Simulation summary

compound & space group & method & ΔH_f [eV/atom] \\
\hline
Cs2 O12 Te3 Ti1 & R-3m & DFT-r2SCAN & -1.7 \\
Na1 P1 Sn1 & P63mc & DFT-r2SCAN & -0.4 \\
Li4AuCl5 & P-1 & r2SCANh & -1.7 \\
Al1 Cd1 Ga1 Te4 & I-4 & r2SCAN+rVV10 & -0.5 \\
Nb2Co2AlSb & I-42d & DFT-PBE & -0.4 \\
Bi1 Cs1 Li2 & Pmmn & HSEsol & -0.6 \\
ordered Ba0.5Sr0.5CuAs & P-3m1 & DFT-r2SCAN & -0.9 \\
Al1 Nb1 Ti1 V1 & F-43m & DFT-r2SCAN & -0.3 \\
Fe2 Na1 O6 Sr1 & P4/mmm & r2SCAN+U & -1.7 \\
Cu1 N1 P1 U1 & P4/nmm & DFT-r2SCAN & -1.1 \\
Tl5Hf2F13 & C2/m & DFT-PBE & -2.8 \\
NaLaO2 & Pmmn & DFT-r2SCAN & -2.9 \\